Computed values

Calculations on the reaction MoHOBr2* + H2 → MoH2OBr* + HBr on Si(100)-(2×1), with one H on each dimer atom, carrying the product of MoO2Br2 → MoOBr2(H)* + O* (with what it took from the surface in brackets) (1.18 nm² cell, gas at 10 Pa) with transition-state theory on rev-vdW-DF2//r²SCAN+rVV10 (remark: not checked against measurements) yield a log10 of the net turnover frequency in s⁻¹ at 150 °C, neglecting competing reactions of -7.9, a log10 of the net turnover frequency in s⁻¹ at 250 °C, neglecting competing reactions of -5.9, a log10 of the net turnover frequency in s⁻¹ at 350 °C, neglecting competing reactions of -4.5 and a log10 of the net turnover frequency in s⁻¹ at 450 °C, neglecting competing reactions of -3.5.